Computed values

compound  space group  theory  result
hexagonal CePdSn  P-62m, no. 189  r2SCAN  sizes of spin moments (with spin-orbit coupling, Ce) 0.96 μB
half-Heusler TiRhSb  -  HSE06  calculated band gap 1.5 eV
orthorhombic Mg3Rh2Pt  Cmmm, no. 65  r2SCAN  shear modulus 63.6 GPa; Young's modulus 164 GPa; Poisson ratio 0.29; density 8.79 g/cm³; hydrostatic bulk modulus 131 GPa; universal anisotropy index 0.65
Hg3Te2I2  C2/c  r2SCAN+rVV10  hole mass (at 16° from the normal to the ab plane) 1.9 m_e; hole mass (at 16° from a) 2.8 m_e; hole mass (along b) 3.0 m_e
Fr3InAs2  Ibam  r2SCAN+rVV10  nearest neighbours (In–As) 2.75 Å; nearest neighbours (Fr–As) 3.61 Å
LuYCr2O8  F222  r2SCAN+U  electron mass (along a) 2.4 m_e; electron mass (along b) 5.9 m_e; electron mass (along c) 6.2 m_e
CaLaAl3O7  P21  HSE06  calculated band gap 6.0 eV
Ir3Zn2Si  Cmmm  r2SCAN  volume 13 Å³/atom
Sr12P5N2  C2/m  r2SCAN+rVV10  nearest neighbours (Sr–N) 2.58 Å; nearest neighbours (Sr–P) 3.04 Å
C12H9Cl3INO  P-1  r2SCAN+rVV10  hole mass (at 5° from a) 6.3 m_e; hole mass (at 16° from [011]) 32 m_e
CaCuSiO4·H2O  P21/c  r2SCAN+U  mean Bader charge (Ca) 1.64 e; mean Bader charge (Cu) 1.22 e; mean Bader charge (H) 0.63 e; mean Bader charge (Si) 3.30 e; mean Bader charge (O) -1.48 e
tetragonal Sr2Pt4CuGe3  P-4m2, no. 115  r2SCAN  unscreened plasma energy of free electrons 4.53 eV; least unscreened plasma energy over polarisations 3.42 eV; lowest plasmon 13.94 eV; plasmonic quality −ε1/ε2 at 633 nm 0.56; sunlight absorbed by an opaque piece 39 %; daylight through a 10 nm film 38 %